DFT results

crystal; system; theory; remark; summed spin population Σρ(N) [electrons]; summed spin population Σρ(P) [electrons]; summed spin population Σρ(Si) [electrons]
β-silicon nitride; substitutional P impurity at the Si site (PSi), charge -2, spin 1/2, about C1 symmetry; PBEsol on HSE06 geometries; this charge is never the stable one; 0.34; 0.52; 0.14